Simulation summary

NiPt₄Ga₃ (#55) / PBE / ΔEf -0.52 eV atom⁻¹
LiFeO(SO4) (P-1) / r2SCAN / ΔEf -1.71 eV atom⁻¹
Li₅CuS₃ (#44) / r2SCAN / ΔEf -1.29 eV atom⁻¹
BiAl₂AsO₆ (#147) / r2SCAN+rVV10 / ΔEf -2.32 eV atom⁻¹
LiAlTiO₄ (#26) / r2SCAN+rVV10 / ΔEf -3.15 eV atom⁻¹
LiYSiO4 (Cmcm) / r2SCAN / ΔEf -3.20 eV atom⁻¹
Mn₂TaO₆ (#102) / r2SCAN+U / ΔEf -2.40 eV atom⁻¹
Mg₇TaN₂ (#187) / r2SCAN / ΔEf -0.49 eV atom⁻¹
ordered Sn₀.₁Ge₀.₈Si₀.₁ (#8), nonmagnetic calculation / r2SCAN / ΔEf 0.03 eV atom⁻¹
K₂PtH₂ (#139) / r2SCAN / ΔEf -0.39 eV atom⁻¹
NaBa₂Cd₂Bi₄ (#64) / r2SCAN / ΔEf -0.63 eV atom⁻¹
Na₈Cd₃S₇ (#146) / r2SCAN / ΔEf -1.09 eV atom⁻¹